First-principles data

Mg₁₅Si [No. 187], (202̄1) surface
functional: r2SCAN meta-GGA
surface energy: 0.69 J/m²

Sc₃ZnGa₂ [No. 164], (011̄1) surface
functional: r2SCAN meta-GGA
work function: 3.79 eV

Sc₃Cu₂Ga [No. 164], (112̄0) surface
functional: r2SCAN meta-GGA
work function: 3.81 eV

Mg₄MnTe₅ [No. 82]
functional: r2SCAN+rVV10
remark: the magnetic order is undecided
net magnetic moment: 0.50 μB per atom

tavorite LiV(PO₄)(OH)
functional: r2SCAN+U+rVV10
volume: 9.6 Å³ per atom

tetragonal Nb₄N₃
functional: DFT (PBEsol)
formation energy: -1.17 eV per atom

Ca2ZrO4 [Pbam]
functional: derived from DFT (r2SCAN)
band gap of the r2SCAN run from which G0W0 starts: 4.37 eV

Sr₂IrNbO₆ [No. 12]
functional: r2SCAN meta-GGA
volume: 12.6 Å³ per atom

SrZn₂N₂ [No. 164], (101̄1) surface
functional: r2SCAN meta-GGA
surface energy: 0.71 J/m²

Hf2CoIn [C2/m], (10-1) surface, no spin
functional: r2SCAN meta-GGA
surface energy: 1.72 J/m²

NdRuSi₃ [No. 107]
functional: r2SCAN+rVV10
formation energy: -0.72 eV per atom

SrAlSiN₃ [No. 9], (110) surface
functional: r2SCAN meta-GGA
remark: may be polar
surface energy: 1.62 J/m²